First-principles data

RPA on r²SCAN's orbitals gives an extra Na atom in amorphous Sc2O3 (charge +1, mean over cells) (remark: not checked against measurements; a learned potential made the glass; a lower path may be missing; from 1 of 2 cells) a ΔEm relative to r2SCAN for migration 10 Å from the lowest site of 0.09 eV.